{"compound": "cubic Ru4AlGe3", "space_group": "No. 229", "method": "PBEsol", "polycrystalline longitudinal elastic wave velocity v_l [km s⁻¹]": 6.016, "speed of sound (shear waves, polycrystal) [km s⁻¹]": 3.080, "Debye temperature Θ_D from the average sound velocity [K]": 433.1}
{"compound": "tetragonal BiSbNb2O8", "space_group": "No. 82", "method": "r²SCAN", "orientationally averaged effective hole mass (harmonic average) [m0]": 1.601, "ω_max(Γ) of the simulation cell [cm^-1]": 775.1}
{"compound": "Ti2N", "space_group": "R-3m", "method": "r²SCAN", "frequency of the lowest Γ-point optical mode (negative values denote imaginary frequencies) [cm^-1]": 227.5}
{"compound": "tetragonal PbGeO4", "space_group": "No. 119", "method": "PBEsol+D3(BJ)", "N(E) within ~0.2 eV of E_F [states/eV per atom]": 0.101}